Calculated properties

With r²SCAN+rVV10 shifted to the HSE06 gap, we obtain for Rb3Y2NpSe6 (space group C2/m) a n(0) of 2.24, a high-frequency dielectric constant ε_∞ of 5.03, a 589 nm refractive index of 2.43, a static electronic birefringence of 0.164, a birefringence at 589 nm of 0.329 and an absorption threshold for vertical transitions at α = 1 μm⁻¹ of 2.29 eV.
Calculations on lanthanum chromate(V) (LaCrO4) (space group P2_1/c) with r²SCAN+U shifted to the HSE06 gap yield a n(0) of 2.12, a high-frequency dielectric constant ε_∞ of 4.51, a 589 nm refractive index of 2.26, a static electronic birefringence of 0.143, a birefringence at 589 nm of 0.178 and an absorption threshold for vertical transitions at α = 1 μm⁻¹ of 2.40 eV.
With r²SCAN shifted to the HSE06 gap, we obtain for ReAg3Br2F6 (space group C2/m) a n(0) of 1.93, a high-frequency dielectric constant ε_∞ of 3.73, a 589 nm refractive index of 2.14, a static electronic birefringence of 0.161, a birefringence at 589 nm of 0.432 and an absorption threshold for vertical transitions at α = 1 μm⁻¹ of 1.50 eV.
Calculations on TaCrPb2O6 (space group Fm-3m) with r²SCAN+U shifted to the HSE06 gap yield a n(0) of 2.45, a high-frequency dielectric constant ε_∞ of 5.98, a 589 nm refractive index of 2.54, an Abbe no. of 23, an absorption threshold for vertical transitions at α = 1 μm⁻¹ of 4.18 eV and a calculated onset energy in excess of the band gap E_g of 0.53 eV.
Calculations on CdCeK2O4 (space group P2/m) with r²SCAN shifted to the HSE06 gap yield a n(0) of 1.91, a high-frequency dielectric constant ε_∞ of 3.63, a 589 nm refractive index of 1.95, a static electronic birefringence of 0.142, a birefringence at 589 nm of 0.162 and an Abbe no. of 26.
Calculations on Al3LuC3 (space group P6_3/mmc) with r²SCAN shifted to the HSE06 gap yield a n(0) of 2.99, a high-frequency dielectric constant ε_∞ of 8.93, a 589 nm refractive index of 3.59, a static electronic birefringence of 0.116, a birefringence at 589 nm of 0.101 and an absorption threshold for vertical transitions at α = 1 μm⁻¹ of 2.01 eV.
Calculations on InMo2O7F (space group P2/c) with r²SCAN shifted to the HSE06 gap yield a n(0) of 2.09, a high-frequency dielectric constant ε_∞ of 4.37, a 589 nm refractive index of 2.16, a static electronic birefringence of 0.033, a birefringence at 589 nm of 0.045 and an Abbe no. of 23.
With r²SCAN shifted to the HSE06 gap, we obtain for AgSrGe2O6 (space group C2/c) a n(0) of 1.93, a high-frequency dielectric constant ε_∞ of 3.72, a 589 nm refractive index of 2.67, a static electronic birefringence of 0.195, a birefringence at 589 nm of 0.888 and an absorption threshold for vertical transitions at α = 1 μm⁻¹ of 2.02 eV.
Calculations on La3WN5 (space group I4/mcm) with r²SCAN shifted to the HSE06 gap yield a n(0) of 2.82, a high-frequency dielectric constant ε_∞ of 7.98, a 589 nm refractive index of 3.11, a static electronic birefringence of 0.065, a birefringence at 589 nm of 0.134 and an absorption threshold for vertical transitions at α = 1 μm⁻¹ of 2.30 eV.
Calculations on Rb3K4AgBr8 (space group C2/m) with r²SCAN+rVV10 shifted to the HSE06 gap yield a n(0) of 1.66, a high-frequency dielectric constant ε_∞ of 2.75, a 589 nm refractive index of 1.68, a static electronic birefringence of 0.011, a birefringence at 589 nm of 0.013 and an Abbe no. of 35.
Calculations on BiTm2Tl3Se6 (space group C2/m) with r²SCAN+rVV10 shifted to the HSE06 gap yield a n(0) of 3.07, a high-frequency dielectric constant ε_∞ of 9.40, a 589 nm refractive index of 3.66, a static electronic birefringence of 0.102, a birefringence at 589 nm of 0.200 and an absorption threshold for vertical transitions at α = 1 μm⁻¹ of 2.11 eV.
Calculations on Ba2HfSe4 (space group I4/mmm) with r²SCAN+rVV10 shifted to the HSE06 gap yield a n(0) of 2.67, a high-frequency dielectric constant ε_∞ of 7.10, a 589 nm refractive index of 3.06, a static electronic birefringence of 0.072, a birefringence at 589 nm of 0.090 and an absorption threshold for vertical transitions at α = 1 μm⁻¹ of 1.47 eV.
With r²SCAN+rVV10 shifted to the HSE06 gap, we obtain for InBa5Te6 (space group C2/m) a n(0) of 2.97, a high-frequency dielectric constant ε_∞ of 8.81, a 589 nm refractive index of 2.73, a static electronic birefringence of 0.432, a birefringence at 589 nm of 0.097 and an absorption threshold for vertical transitions at α = 1 μm⁻¹ of 0.54 eV.
Calculations on Ba2Ti3Se8 (space group C2/m) with r²SCAN+rVV10 shifted to the HSE06 gap yield a n(0) of 3.15, a high-frequency dielectric constant ε_∞ of 9.90, a 589 nm refractive index of 3.12, a static electronic birefringence of 0.503, a birefringence at 589 nm of 0.630 and an absorption threshold for vertical transitions at α = 1 μm⁻¹ of 1.13 eV.
Calculations on SnMgBi2O6 (space group R3) with r²SCAN shifted to the HSE06 gap yield a n(0) of 2.22, a high-frequency dielectric constant ε_∞ of 4.95, a 589 nm refractive index of 2.30, a static electronic birefringence of 0.040, a birefringence at 589 nm of 0.052 and an Abbe no. of 22.
Calculations on TiRbF4 (space group P4/mbm) with r²SCAN+U shifted to the HSE06 gap yield a n(0) of 1.49, a high-frequency dielectric constant ε_∞ of 2.21, a 589 nm refractive index of 1.50, a static electronic birefringence of 0.038, a birefringence at 589 nm of 0.039 and an Abbe no. of 67.
Calculations on Fe2K2Rb4O5 (space group C2/m) with r²SCAN+U shifted to the HSE06 gap yield a n(0) of 1.78, a high-frequency dielectric constant ε_∞ of 3.17, a 589 nm refractive index of 1.85, a static electronic birefringence of 0.038, a birefringence at 589 nm of 0.059 and an Abbe no. of 14.
Calculations on BaSnS3 (space group Pnma) with r²SCAN+rVV10 shifted to the HSE06 gap yield a n(0) of 2.59, a high-frequency dielectric constant ε_∞ of 6.69, a 589 nm refractive index of 2.89, a static electronic birefringence of 0.095, a birefringence at 589 nm of 0.295 and an absorption threshold for vertical transitions at α = 1 μm⁻¹ of 2.08 eV.
Calculations on PbCa2SrBr8 (space group P2/m) with r²SCAN+rVV10 shifted to the HSE06 gap yield a n(0) of 1.87, a high-frequency dielectric constant ε_∞ of 3.50, a 589 nm refractive index of 1.92, a static electronic birefringence of 0.025, a birefringence at 589 nm of 0.026 and an Abbe no. of 24.
Calculations on ordered Ge0.1875Si0.8125 (space group P1) with r²SCAN shifted to the HSE06 gap yield a n(0) of 3.39, a high-frequency dielectric constant ε_∞ of 11.5, a 589 nm refractive index of 3.86, a static electronic birefringence of 0.003, a birefringence at 589 nm of 0.005 and an absorption threshold for vertical transitions at α = 1 μm⁻¹ of 2.61 eV.
Calculations on Tc2RbCsO8 (space group R-3m) with r²SCAN shifted to the HSE06 gap yield a n(0) of 1.85, a high-frequency dielectric constant ε_∞ of 3.44, a 589 nm refractive index of 1.90, a static electronic birefringence of 0.005, a birefringence at 589 nm of 0.004 and an Abbe no. of 24.
With r²SCAN+rVV10 shifted to the HSE06 gap, we obtain for YO(NO3) (space group Aem2) a n(0) of 1.80, a high-frequency dielectric constant ε_∞ of 3.24, a 589 nm refractive index of 1.83, a static electronic birefringence of 0.113, a birefringence at 589 nm of 0.122 and an Abbe no. of 41.
With r²SCAN+rVV10 shifted to the HSE06 gap, we obtain for Sb2O2S (space group P2_1/m) a n(0) of 2.38, a high-frequency dielectric constant ε_∞ of 5.65, a 589 nm refractive index of 2.53, a static electronic birefringence of 0.406, a birefringence at 589 nm of 0.483 and an Abbe no. of 12.
With r²SCAN+rVV10 shifted to the HSE06 gap, we obtain for AuSbO4 (space group Cmmm) a n(0) of 2.13, a high-frequency dielectric constant ε_∞ of 4.52, a 589 nm refractive index of 2.21, a static electronic birefringence of 0.445, a birefringence at 589 nm of 0.491 and an absorption threshold for vertical transitions at α = 1 μm⁻¹ of 3.01 eV.